Simulation summary

sX-LDA run on ScTa₃ in No. 225 finished: mean atomic volume = 18.1 Å3/atom